DFT results

Compound & Space group & Case & Functional & Remark & Result \\
\hline
Ta3MoC2 & P3m1 & neutral Mo vacancy, 24-atom cell, from the pure elements & PBEsol & - & formation enthalpy 4.32 eV \\
BaCaMgZn & F-43m & neutral Mg-on-Ca antisite, 32-atom cell & PBEsol & - & density of states within about 0.4 eV of the Fermi energy 0.833 states/eV per atom \\
CaPt3P & I4mm & - & PBEsol & without LO-TO splitting & top zone-centre optical mode 453 cm^-1 \\
NiTi2O5 & Cmcm & (001) surface, 9.8 Å film & HSE06 & - & total magnetic moment per atom 0.25 μ_B/atom \\
CaRhZn(010) surface & Pnma & 8.7 Å slab & rMS-RPBEl & - & WF 3.21 eV \\
ZrTi2MoGe8 & C222 & - & PET-OMAD-S (machine-learned potential) & - & VRH shear modulus G 89.30 GPa; isotropic Young's modulus in the Voigt–Reuss–Hill (VRH) scheme 217.0 GPa; highest Gamma-point phonon wavenumber of the calculated cell 291.7 cm^-1; ΔH_mix relative to ZrTiGe4 (F222) and TiMoGe4 (F222) -12.18 meV per atom; Poisson's ratio (Voigt–Reuss–Hill average) 0.215; polycrystalline P-wave velocity 5.709 km/s \\
ordered Cs1.5Rb0.5GeCl3Br & Amm2 & - & HSE06 & - & volumetric mass density 3.347 g/cm³; mean NN distance 2.928 angstrom; unit-cell parameter a 7.507 angstrom; unit cell dimension b 7.507 angstrom; cell parameter along the c axis 17.64 angstrom; mean nearest-neighbour (NN) distance of cesium for a coordination number of 9 3.711 angstrom \\
Pt3In4 & R-3m & indium-site cadmium (7-fold site), 1-in-16 replacement & r2SCAN & - & energy of substitution 0.43 eV \\
Ba3Sr4 & I4/mmm & - & PET-MAD-S 1.6 (machine-learned potential) & - & ΔEf 0.00 eV atom⁻¹ \\
LaTi2AlO6 & Pmc21 & - & r2SCAN & - & density of states within about 0.4 eV of the Fermi energy 0.453 states/eV per atom \\
In3AlN3P(11-20) surface & P3m1 & 5.3 Å slab & HSE12 & doubtful: this k-mesh is coarse for a metal & valence band maximum below the vacuum level 5.73 eV \\
Bi2Se3 & R-3c & neutral Bi-on-Se antisite, 30-atom cell & PBEsol & - & average nearest-neighbor outward relaxation at the defect site 0.151 angstrom; maximum host-atom displacement Δr_max 0.340 angstrom \\
KAlS2 & C2/c & - & PBEsol+D3(BJ) & - & mean atomic volume 24.1 Å3/atom \\
LaYCd6 & P4/mmm & - & HSE12 & - & density of states within about 0.4 eV of the Fermi energy 0.303 states/eV per atom; VRH shear modulus G 28.34 GPa; isotropic Young's modulus in the Voigt–Reuss–Hill (VRH) scheme 73.20 GPa; stiffness matrix element C11 102.3 GPa; stiffness matrix element C12 29.44 GPa; stiffness matrix element C13 45.72 GPa \\
MgBe2Te3 & Cc & - & PBEsol & - & ΔEf -0.47 eV atom⁻¹ \\
Hf2Nb2CN2(100) surface & Imm2 & 8.8 Å slab & HSE03 & - & WF 3.09 eV \\
Ni3In7 & Im-3m & indium-site magnesium (4-fold site), 1-in-28 replacement & r2SCAN & - & density of states within about 0.4 eV of the Fermi energy 0.303 states/eV per atom \\
LiSbO3(11-20) surface & R-3c & 10.4 Å slab & HSE06 & - & calculated energy gap 2.86 eV \\
ordered In0.75Ga0.25As0.5Sb0.5(100) surface & C2/m & 20.1 Å slab & PET-MAD-S 1.6 (machine-learned potential) & - & specific surface energy 0.66 J/m² \\
CdGa2O4 & P-42m & gallium-site zinc, 1-in-8 replacement & PBEsol & - & energy of substitution 3.13 eV \\
SrHg2In2 & I4/mmm & Cd substituting for In, 1 in 10 & r2SCAN & - & unit-cell parameter a 4.637 angstrom; cell parameter along the c axis 12.71 angstrom; ⟨d⟩ from the doped site to its 8 NNs 3.077 angstrom; atomic volume change ΔΩ/Ω0 0.000 % \\
scheelite-type BaWO4(001) surface & - & 12.5 Å slab & PBEsol & - & specific surface energy 0.39 J/m² \\
CdAl4Sb4S & R3m & (11-20) surface, 6.5 Å film & HSE06 & - & specific surface energy 0.59 J/m² \\
PtAu15 & P-6m2 & - & r²SCAN-L & - & density of states within about 0.4 eV of the Fermi energy 0.308 states/eV per atom \\
Ta2AlC MAX phase & P63/mmc & tantalum-site lithium, 1-in-16 replacement & PBEsol & doubtful & energy of substitution 1.71 eV \\
Y5Sc4Rh4(101) surface & I4/m & 3.9 Å slab & r2SCAN & - & density of states within about 0.2 eV of the Fermi energy 1.014 states/eV per atom \\
HfPd2Au6(001) surface & C2/m & 12.3 Å slab & r2SCAN & - & density of states within about 0.2 eV of the Fermi energy 0.360 states/eV per atom \\
ordered Nb2W2.5Mo0.5(110) surface & P4/mmm & 9.0 Å slab & AM05 & - & WF 4.17 eV \\
Y3Pd4Ga4 & C2/m & gallium-site lead, 1-in-12 replacement & r2SCAN & - & density of states within about 0.4 eV of the Fermi energy 0.523 states/eV per atom \\
Co4IrPtPd2Si4 & I-42m & - & MACE-MPA-0 (machine-learned potential) & - & bulk modulus 169 GPa \\
Pt2PdZn4 & I4/mmm & Ag substituting for Zn, 1 in 16 & PET-MAD-S 1.6 (machine-learned potential) & - & energy of substitution 0.90 eV \\
Sc7Co2S2(010) surface & Imm2 & 13.5 Å slab & r²SCAN+rVV10 & - & WF 3.92 eV \\